First-principles data

CaScTe2 [R-3m]
functional: r²SCAN+rVV10
Sc quadrupolar coupling constant C$_Q$ (absolute value): 1.95 MHz
highest zero-field quadrupole resonance frequency of the Sc nuclei: 0.419 MHz
electric field gradient (EFG) V$_{zz}$ at tellurium nuclei: -0.03 ×10²¹ V/m²